Simulation summary

According to HSE06, W incorporated on the Hf sublattice neighboring Sc incorporated on the Hf sublattice in baddeleyite-type hafnium(IV) oxide (charge +2, spin 1/2, about C1 symmetry, nucleus: O with 3 Hf at 2.03 to 2.16 Å, 2.75 Å from the atom with the most spin) has a p-orbital spin population in the atom's PAW sphere of 0.052 electrons.